Computed values

* crystalline Ta3Al on amorphous ZrO2 with 7 O/nm² between them: DFT (r2SCAN) (remark: a learned potential made the glass; this method failed its lab check) effective work function 3.704 eV
* a-Si0.9Hf0.1O2/Ge: r²SCAN with hybrid band edges (remark: a learned potential made the glass; this method failed its lab check) electron barrier 4.403 eV, hole barrier 4.111 eV
* Ti2Cu3 in contact with SiGe(001): DFT (r2SCAN) interface energy -0.35 J/m²
* tetragonal BaAu2O4(112) on an orthorhombic antiperovskite Ca3AsN(100) substrate: r²SCAN+rVV10 work of separation 2.85 J/m², shortest distance across 1.86 Å, interface dipole 3.35 eV
* tetragonal Mn2Au(103) on a hcp Tl(10-11) substrate: r²SCAN+rVV10 work of separation 1.68 J/m², shortest distance across 2.86 Å, contact potential 0.79 eV
* Y5Si3 in contact with GaN(000-1): DFT (r2SCAN) interface energy 0.31 J/m²
* InAlN (37.5% In)/InGaN (18.75% In) heterojunction, pseudomorphic on In0.1875Ga0.8125N(10−10): HSE06+SOC (remark: this method failed a lab check: barrier for holes) hole barrier from the first layer into the second -0.223 eV
* ferroelectric orthorhombic HfO2(100) on tetragonal Sr4As2O(001): r²SCAN+rVV10 with HSE06 band edges valence offset (film less substrate) -3.60 eV, conduction offset (film less substrate) 0.69 eV
* NiAs in contact with β-Ga2O3(100): DFT (r2SCAN) interface energy 1.46 J/m²
* TaPt3 in contact with 6H-SiC(0001): DFT (r2SCAN) interface energy 1.28 J/m²
* CoIn2 on GaN(0001): r²SCAN with HSE06 band edges (remark: this method failed its lab check) electron barrier 0.55 eV, hole barrier 2.60 eV
* KCl(001)–Rh(111) interface: r²SCAN+rVV10 spacing 2.65 Å
* Si0.5Ge0.5/Si(111) heterostructure with an interfacial Ge or Si atom replaced by As, 1.95×10¹⁴ per cm²: hybrid DFT (HSE06) (remark: the alloy is an ordered stand-in) energy relative to the main interface site (in place of Si, in the interior of Si) -0.01 eV, energy relative to the main interface site (in place of Si, in the third atomic layer of Si) 0.00 eV, energy relative to the main interface site (in place of Si, in the second atomic layer of Si) 0.02 eV, energy relative to the main interface site (in place of Ge, in the interior of Si0.5Ge0.5) 0.08 eV
* VPt3 in contact with AlGaAs2(110): r²SCAN with HSE06 band edges (remark: this method failed its lab check) electron barrier 0.72 eV, hole barrier 1.01 eV
* InAlAs (81.25% In)/AlGaSb (50% Al) heterojunction, pseudomorphic on GaSb(110): HSE06+SOC electron barrier from the first layer into the second 1.155 eV, hole barrier from the first layer into the second -0.482 eV, calculated first layer's gap 0.479 eV, calculated second layer's gap 1.152 eV
* amorphous SiO2/largely crystalline HfO2 stack with an Y–Lu oxide layer, 75% Y and 25% Lu: r²SCAN with HSE06's opening (remark: a learned potential made the glass) calculated slab gap 4.925 eV
* cubic Mo3Ge(100) on an anti-Ruddlesden-Popper Ca4P2O(001) substrate: r²SCAN+rVV10 shortest distance across 2.45 Å, interface dipole 1.53 eV
* H interstitial at the Al(001)/Ge(001) interface, 1.55×10¹⁴ per cm²: hybrid DFT (HSE06) (remark: an idealized interface; the same calculation in r2SCAN failed its lab check) segregation energy (from the interior of Ge) -1.31 eV, segregation energy (from the interior of Al) -0.30 eV, partition energy (inside Al less inside Ge) -1.01 eV, shift of the electron barrier (doped less clean) -0.03 eV
* delafossite PtCoO2(11-20) deposited on tetragonal TeO2(101): r²SCAN+rVV10 with HSE06 band edges (remark: this method failed a lab check: a barrier's change between two metals on one substrate) electron barrier 1.98 eV, hole barrier 2.15 eV
* β-Al0.75In0.5Ga0.75O3/β-(Al0.375Ga0.625)2O3 heterojunction, pseudomorphic on β-Al1.25In0.5Ga0.25O3(010): a dielectric-dependent hybrid+SOC (remark: this method failed a lab check: barrier for holes) hole barrier from the first layer into the second -0.005 eV
* GaAs/AlAs0.25P0.5Sb0.25 heterojunction, pseudomorphic on GaAs(001): HSE06+SOC electron barrier from the first layer into the second -0.037 eV, hole barrier from the first layer into the second 0.293 eV, calculated first layer's gap 1.304 eV, calculated second layer's gap 1.560 eV
* tetragonal Co2B(110) on a cubic GeTe(111) substrate: r²SCAN+rVV10 (remark: this method failed a lab check: work of separation) work of separation 2.50 J/m²
* orthorhombic Cu3Ge(001) deposited on rhombohedral KNdS2(0001): r²SCAN+rVV10 with HSE06 band edges (remark: this method failed a lab check: a barrier's change between two metals on one substrate; 4f levels left out) electron barrier 2.78 eV, hole barrier 0.29 eV
* trigonal GeO2(10-10) on orthorhombic LaOS(110): r²SCAN+rVV10 with HSE06 band edges valence offset (film less substrate) -4.72 eV, conduction offset (film less substrate) -1.80 eV
* tetragonal NiSi3P4(100) on a cubic Sc2O3(100) substrate: r²SCAN+rVV10 work of separation 1.55 J/m², shortest distance across 1.64 Å, interface dipole 1.39 eV
* NiGe in contact with ZnO(000-1): DFT (r2SCAN) interface energy 1.49 J/m²
* L21 Co2MnSn(100) on an orthorhombic ZrSi(010) substrate: r²SCAN+rVV10 work of separation 3.78 J/m², shortest distance across 2.14 Å, contact potential -0.24 eV
* CuZn(110) on BAs(110) (zinc blende structure): r²SCAN+rVV10 with HSE06 band edges electron barrier 1.54 eV
* trigonal Te(10-10) on a cubic Cs2PbCl6(100) substrate: r²SCAN+rVV10 work of separation 0.13 J/m², shortest distance across 3.40 Å, interface dipole 0.17 eV
* rhombohedral NiS(02-21) on a cubic LaPb3(110) substrate: r²SCAN+rVV10 work of separation 1.87 J/m², shortest distance across 2.75 Å, contact potential 2.09 eV
* Nb3Zr gate electrode on a-Al2O3: r²SCAN with HSE06 band edges (remark: a learned potential made the glass; doubtful) hole barrier 4.636 eV
* monoclinic Pb2O3(100) on a sulvanite-type Cu3VSe4(110) substrate: r²SCAN+rVV10 work of separation 0.83 J/m², shortest distance across 1.90 Å, interface dipole -0.39 eV